DFT results

We ran PBEsol on orthorhombic Mn3Ga in No. 25 (remark: doubtful) and found that its wavenumber of the lowest-lying optical phonon at the Brillouin zone centre (negative if imaginary) is 120.9 cm-1.

When cubic MgTaRuPt in No. 216 is calculated with PBEsol, the wavenumber of the lowest-lying optical phonon at the Brillouin zone centre (negative if imaginary) is 131.6 cm-1.

We ran HSE12s on orthorhombic ScZnAlSn in No. 47 and found that its wavenumber of the lowest-lying optical phonon at the Brillouin zone centre (negative if imaginary) is 100.5 cm-1.

When tetragonal In3Al2B2N7 in No. 107 is calculated with PET-MAD-S 1.6 (machine-learned potential), the wavenumber of the lowest-lying optical phonon at the Brillouin zone centre (negative if imaginary) is -590.1 cm-1.

We ran PET-OMat-S (machine-learned potential) on cubic TiTa2Mo in No. 225 and found that its wavenumber of the lowest-lying optical phonon at the Brillouin zone centre (negative if imaginary) is 107.2 cm-1.

We ran PET-OMat-S (machine-learned potential) on monoclinic Zr4PtSi4 in No. 12 and found that its wavenumber of the lowest-lying optical phonon at the Brillouin zone centre (negative if imaginary) is 93.94 cm-1.

When monoclinic CsNaZnS2 in No. 15 is calculated with PBEsol, the wavenumber of the lowest-lying optical phonon at the Brillouin zone centre (negative if imaginary) is 29.81 cm-1.

When hexagonal ordered TaRhGa0.5Al0.5 in No. 187 is calculated with MACE-MPA-0 (machine-learned potential), the wavenumber of the lowest-lying optical phonon at the Brillouin zone centre (negative if imaginary) is -46.84 cm-1.

We ran SevenNet-l3i5 (machine-learned potential) on tetragonal CrRh4CuAl2 in No. 123 and found that its wavenumber of the lowest-lying optical phonon at the Brillouin zone centre (negative if imaginary) is 105.3 cm-1.

We ran PET-OMat-S+D3(BJ) (machine-learned potential) on BiInCl6 in R-3 and found that its wavenumber of the lowest-lying optical phonon at the Brillouin zone centre (negative if imaginary) is 59.30 cm-1.

When cubic TiAu3 in No. 221 is calculated with EAM (force field), the wavenumber of the lowest-lying optical phonon at the Brillouin zone centre (negative if imaginary) is 77.90 cm-1.

When orthorhombic MoAgPt in No. 65 is calculated with HSE06, the wavenumber of the lowest-lying optical phonon at the Brillouin zone centre (negative if imaginary) is -114.7 cm-1.

We ran PBEsol on trigonal NbMoCdC in No. 164 and found that its wavenumber of the lowest-lying optical phonon at the Brillouin zone centre (negative if imaginary) is 58.03 cm-1.

We ran SevenNet-0+D3(BJ) (machine-learned potential) on La3AgO6 in P2/m and found that its wavenumber of the lowest-lying optical phonon at the Brillouin zone centre (negative if imaginary) is 58.87 cm-1.

When monoclinic ordered Mg1.5Zn0.25Cd0.25RhSi in No. 8 is calculated with SevenNet-l3i5 (machine-learned potential), the wavenumber of the lowest-lying optical phonon at the Brillouin zone centre (negative if imaginary) is 61.15 cm-1.

We ran PBEsol on tetragonal TlAlPo2 in No. 140 and found that its wavenumber of the lowest-lying optical phonon at the Brillouin zone centre (negative if imaginary) is 24.35 cm-1, its strong optical absorption onset E_onset at 10 μm⁻¹ is 1.411 eV, its reflectance at 589 nm is 49.81 %, its index of refraction at 589 nm is 5.100, its extinction coefficient at 589 nm is 1.854 and its index of refraction at 193 nm is 0.876.

We ran SevenNet-0 (machine-learned potential) on tetragonal MnCu4Al5 in No. 123 and found that its wavenumber of the lowest-lying optical phonon at the Brillouin zone centre (negative if imaginary) is 61.39 cm-1.

When CaLi4P2 in Cmmm is calculated with PET-MAD-S 1.6 (machine-learned potential), the wavenumber of the lowest-lying optical phonon at the Brillouin zone centre (negative if imaginary) is 130.2 cm-1.

We ran PET-OMat-S (machine-learned potential) on cubic RuNi3 in No. 221 and found that its wavenumber of the lowest-lying optical phonon at the Brillouin zone centre (negative if imaginary) is 178.5 cm-1.

We ran SevenNet-0+D3(BJ) (machine-learned potential) on RbZnCoH6 in P312 (remark: doubtful: it relaxed to a cell whose proportions differ from the given one's by over 8%) and found that its wavenumber of the lowest-lying optical phonon at the Brillouin zone centre (negative if imaginary) is 80.29 cm-1.

We ran SevenNet-0 (machine-learned potential) on monoclinic LaY4ScO9 in No. 8 and found that its wavenumber of the lowest-lying optical phonon at the Brillouin zone centre (negative if imaginary) is 51.10 cm-1.

We ran PBEsol on trigonal Ba3FeTa2O9 in No. 164 and found that its wavenumber of the lowest-lying optical phonon at the Brillouin zone centre (negative if imaginary) is 93.61 cm-1.

When hexagonal LaFe2Ge in No. 194 is calculated with PET-OMat-S (machine-learned potential), the wavenumber of the lowest-lying optical phonon at the Brillouin zone centre (negative if imaginary) is 42.31 cm-1.

When tetragonal Sc5Ag4Al in No. 123 is calculated with LDA, the wavenumber of the lowest-lying optical phonon at the Brillouin zone centre (negative if imaginary) is 55.81 cm-1.

We ran PET-OMat-S (machine-learned potential) on rhombohedral Co3Ge2S2 in No. 166 and found that its wavenumber of the lowest-lying optical phonon at the Brillouin zone centre (negative if imaginary) is -46.31 cm-1.

When PbCdSTe in R3m is calculated with MACE-MPA-0 (machine-learned potential), the wavenumber of the lowest-lying optical phonon at the Brillouin zone centre (negative if imaginary) is 17.78 cm-1.

We ran SevenNet-l3i5 (machine-learned potential) on orthorhombic ordered Hf0.5Ti0.5NiSi in No. 38 (remark: doubtful: it relaxed to a cell whose proportions differ from the given one's by over 8%) and found that its wavenumber of the lowest-lying optical phonon at the Brillouin zone centre (negative if imaginary) is 81.10 cm-1.

When rhombohedral VPbO2 in No. 166 is calculated with MACE-MPA-0 (machine-learned potential), the wavenumber of the lowest-lying optical phonon at the Brillouin zone centre (negative if imaginary) is -29.66 cm-1.

When tetragonal Cr4MgGa in No. 129 is calculated with PBEsol (remark: not the ground state; doubtful), the wavenumber of the lowest-lying optical phonon at the Brillouin zone centre (negative if imaginary) is 67.60 cm-1.

We ran SevenNet-0+D3(BJ) (machine-learned potential) on rhombohedral BaPbBr in No. 166 and found that its wavenumber of the lowest-lying optical phonon at the Brillouin zone centre (negative if imaginary) is 44.65 cm-1.

When tetragonal LiSbO2 in No. 129 is calculated with rev-vdW-DF2, the wavenumber of the lowest-lying optical phonon at the Brillouin zone centre (negative if imaginary) is -260.1 cm-1, the strong optical absorption onset E_onset at 10 μm⁻¹ is 1.005 eV, the reflectance at 589 nm is 22.63 %, the index of refraction at 589 nm is 2.699, the extinction coefficient at 589 nm is 0.520 and the index of refraction at 193 nm is 1.490.

We ran r2SCAN on rhombohedral Au2Zn3Ga3 in No. 155 and found that its wavenumber of the lowest-lying optical phonon at the Brillouin zone centre (negative if imaginary) is 46.33 cm-1.